According to transition-state theory on r²SCAN+rVV10, the reaction [C5H7O2]* + Mo(cht)(CO)3 → [C5H7O2]Mo(cht)(CO)2* + CO (Mo(cht)(CO)3 = tricarbonyl(cycloheptatriene)molybdenum) at a full inhibitor layer of acetylacetone (enol) (bound by Hacac → C5H7O2* + ½ H2; 3.4 per nm²) on clean (100)-oriented TiN surface (1.78 nm² surface unit cell, gas-phase pressure of 10 Pa) (remark: not checked against measurements; from a constrained structure, not a true saddle; its electronic state is in doubt; with estimated vibrations) has a log10 of the prefactor of the reaction from the adsorbed state in s⁻¹ (250 °C) of 10.8 and a log10 of the rate constant of the reaction from the adsorbed state in s⁻¹ (250 °C) of -38.7.
At the r²SCAN+rVV10 level, tricarbonyl(trimethylenemethane)ruthenium adsorbed on a full inhibitor layer of 1-hexene (bound by BuCHCH2 → C6H11* + ½ H2; 4.4 per nm²), less one molecule per cell, on pristine Ru(0001) (surface cell area 1.57 nm²) (remark: not checked against measurements; it binds more strongly between the inhibitors) shows a molecular adsorption energy (negative if bound) of -0.88 eV.
According to optB88-vdW//r²SCAN+rVV10, the reaction [C6H6N]* + Ru(EtCp)2 → EtCp* + [C6H6N]Ru(EtCp) (Ru(EtCp)2 = bis(ethylcyclopentadienyl)ruthenium) at a full inhibitor layer of aniline (bound by aniline → C6H6N* + ½ H2; 4.3 per nm²), less one molecule per cell, on clean (110)-oriented NiAl surface (surface cell area 0.92 nm²) (remark: not checked against measurements; a higher saddle may lie on the way; a lower path may exist; from a constrained structure, not a true saddle) has a transition-state energy (relative to the separated reactants) of 3.08 eV.
According to optB88-vdW//r²SCAN+rVV10, the reaction Hf(MeCp)2Me2 → Hf(MeCp)Me2* + MeCp* (Hf(MeCp)2Me2 = dimethylbis(methylcyclopentadienyl)hafnium) on pristine Co(0001) (surface cell area 1.47 nm²) (remark: r2SCAN+rVV10 missed its lab check on barriers; from a constrained structure, not a true saddle) has an activation barrier (from the adsorbed state) of 1.05 eV and a transition-state energy (relative to the separated reactants) of 0.02 eV.
At the transition-state theory on rev-vdW-DF2//r²SCAN+rVV10 level, H2 adsorbed on wurtzite CoO(0001) with 5.7 bridging OH per nm² (a model of cobalt's native oxide), carrying the product of Ru(dmbd)(CO)3 → Ru(dmbd)(CO)2* + CO (1.40 nm² surface unit cell, gas-phase pressure of 10 Pa) (remark: not checked against measurements; this method nearly closes the oxide's gap) shows a log10 of the equilibrium fractional coverage by the intact molecule, ignoring reactions (250 °C) of -8.1.
According to optB88-vdW//r²SCAN+rVV10, the reaction CHO2* + H2O → HCOOH + OH* at a full inhibitor layer of HCOOH (bound by HCOOH → CHO2* + ½ H2; 7.4 per nm²) on pristine W(110) (surface cell area 1.48 nm²) (remark: r2SCAN+rVV10 missed its lab check on layers' densities and losses) has an activation barrier (from the adsorbed state) of 0.70 eV, a transition-state energy (relative to the separated reactants) of 0.11 eV, a reaction energy (from the separated reactants to the adsorbed products) of 0.00 eV, a reaction energy (from the separated reactants to the separated products) of 1.21 eV, a reaction energy (from the separated reactants to the separated products, with the surface annealed) of 0.99 eV and a desorption energy of the gaseous product of 1.22 eV.
At the r²SCAN+rVV10 level, bis(ethylcyclopentadienyl)ruthenium adsorbed on a full inhibitor layer of bis(dimethylamino)dimethylsilane (bound by SiMe2(NMe2)2 + H* → SiC4H12N* + C2H7N; 1.7 per nm²), less one molecule per cell, on a-HfO2 (6.7 OH/nm²) (surface cell area 1.19 nm²) (remark: one patch of a glass that a learned potential made) shows a shortest distance from the molecule's C to the surface's H of 2.19 Å and a height of the precursor's Ru above the undisturbed layer's top heavy atom of -0.8 Å.
According to transition-state theory on HSE06-D3(BJ)//r²SCAN+rVV10, the reaction OMe* + MoCl5 → Cl* + MoCl4(OMe) on SiO2(101) (α-cristobalite, OCH3 coverage 4.9 nm⁻²) (1.63 nm² surface unit cell, gas-phase pressure of 10 Pa) (remark: r2SCAN+rVV10 missed its lab check on sticking probabilities; an approximate top, which may be no true saddle; with estimated vibrations) has a log10 of the net rate per site in s⁻¹, ignoring competing reactions (150 °C) of -8.0, a log10 of the net rate per site in s⁻¹, ignoring competing reactions (250 °C) of -6.9, a log10 of the net rate per site in s⁻¹, ignoring competing reactions (350 °C) of -6.2 and a log10 of the net rate per site in s⁻¹, ignoring competing reactions (450 °C) of -5.6.
At the transition-state theory on rev-vdW-DF2//r²SCAN+rVV10 level, the reaction N-H* + Hf(NMe2)4 → N-Hf(NMe2)3* + HNMe2 (Hf(NMe2)4 = tetrakis(dimethylamido)hafnium) at a full inhibitor layer of (3-aminopropyl)triethoxysilane (bound by APTES → SiC9H22NO3* + H*; 1.7 per nm²) on amorphous Si3N4 surface with 4.3 NH2 nm⁻² and 4.3 NH nm⁻² (1.16 nm² surface unit cell, gas-phase pressure of 10 Pa) (remark: not checked against measurements; an unconfirmed saddle; its edge-sharing tetrahedra may be unusually reactive; one patch of a glass that a learned potential made; the reference layer relaxed to a lower form; the slab has a lower form; with estimated vibrations) shows a log10 of the rate constant of the reaction from the adsorbed state in s⁻¹ (250 °C) of 3.2.
According to transition-state theory on rev-vdW-DF2//r²SCAN+rVV10, the reaction [C5H7O2]* + MoCl5 → Cl* + [C5H7O2]MoCl4* at a full inhibitor layer of acetylacetone (enol) (bound by Hacac + OH* → C5H7O2* + H2O; 3.1 per nm²), less one molecule per cell, on a-Ta2O5 (4.7 OH/nm²) (1.27 nm² surface unit cell, gas-phase pressure of 10 Pa) (remark: not checked against measurements; in the adsorbed product the ligand only bridges to the surface; one patch of a glass that a learned potential made; the product can fall back, so it assumes a further step that takes 1 s; the slab has a lower form; with estimated vibrations) has a log10 of the net rate per site in s⁻¹, ignoring competing reactions (550 °C) of -9.5.
According to transition-state theory on optB88-vdW//r²SCAN+rVV10, the reaction Cl* + Si3H8 → H* + SiH(SiH3)2Cl on Si0.5Ge0.5(100)-2×1 surface with one chlorine atom bonded to each end of every dimer (1.22 nm² surface unit cell, gas-phase pressure of 10 Pa) (remark: r2SCAN+rVV10 missed its lab check on sticking probabilities; one random arrangement of the alloy) has a Arrhenius activation energy of the reaction from the adsorbed state (250 °C) of 1.32 eV, a log10 of the rate constant of the reaction from the adsorbed state in s⁻¹ (250 °C) of -1.9, a log10 of the reverse rate constant in s⁻¹ (250 °C) of -3.2 and a log10 of the reaction probability per collision (250 °C) of -14.7.
At the transition-state theory on optB88-vdW//r²SCAN+rVV10 level, H2 adsorbed on amorphous Al2O3 with 7.2 OH per nm², carrying the product of O-H* + Ru(acac)2(CO)2 → O-Ru(acac)(CO)2* + Hacac (2.22 nm² surface unit cell, gas-phase pressure of 10 Pa) (remark: not checked against measurements; one patch of a glass that a learned potential made; the slab has a lower form) shows a log10 of the equilibrium fractional coverage by the intact molecule, ignoring reactions (250 °C) of -5.4.
At the transition-state theory on HSE06-D3(BJ)//r²SCAN+rVV10 level, bis(ethylcyclopentadienyl)ruthenium adsorbed on a full inhibitor layer of ethanol (bound by EtOH + OH* → C2H5O* + H2O; 3.4 per nm²) on amorphous MoO3 with 4.1 OH per nm² (a model of molybdenum's native oxide) (1.46 nm² cell) (remark: not checked against measurements; its electronic state is in doubt; one patch of a glass that a learned potential made; with estimated vibrations) shows a Arrhenius activation energy of molecular desorption (250 °C) of 0.85 eV, a log10 of the rate constant of molecular desorption in s⁻¹ (150 °C) of 8.0, a log10 of the rate constant of molecular desorption in s⁻¹ (250 °C) of 10.0 and a log10 of the rate constant of molecular desorption in s⁻¹ (350 °C) of 11.3.
According to transition-state theory on optB88-vdW//r²SCAN+rVV10, the reaction Hf(NMe2)4 → Hf(NMe2)3* + NMe2* (Hf(NMe2)4 = tetrakis(dimethylamido)hafnium) at a full inhibitor layer of 1,3-diisopropylimidazol-2-ylidene (bound by IiPr → IiPr*; 1.3 per nm²) on bare Cu(111) (1.48 nm² cell, gas at 10 Pa) (remark: not checked against measurements; an unconfirmed saddle; the inhibitors move aside, over an unknown barrier; with estimated vibrations) has a log10 of the rate constant of the reaction from the adsorbed state in s⁻¹ (250 °C) of -18.0.
According to transition-state theory on optB88-vdW//r²SCAN+rVV10, (tert-butylimido)tris(dimethylamido)tantalum adsorbed on a full inhibitor layer of (dimethylamino)trimethylsilane (bound by SiMe3(NMe2) → SiC5H14N* + ½ H2; 2.0 per nm²) on pristine Mo(110) (surface cell area 1.54 nm²) (remark: not checked against measurements; with estimated vibrations) has a log10 of the rate constant of molecular desorption in s⁻¹ (150 °C) of 10.0 and a log10 of the rate constant of molecular desorption in s⁻¹ (250 °C) of 11.9.
At the r²SCAN+rVV10 level, the reaction [C6H5N]H* + Hf(NMe2)4 → [C6H5N]Hf(NMe2)3* + HNMe2 (Hf(NMe2)4 = tetrakis(dimethylamido)hafnium) at a full inhibitor layer of aniline (bound by aniline → C6H6N* + H*; 3.6 per nm²), less one molecule per cell, on unpassivated (111)-oriented CoSi2 with a terminal Si-Co-Si trilayer (surface cell area 1.10 nm²) (remark: an unconfirmed saddle) shows a Bader charge of the reacting H atom at the transition state of 0.49 e and a Bader charge of the reacting Hf atom at the transition state of 2.39 e.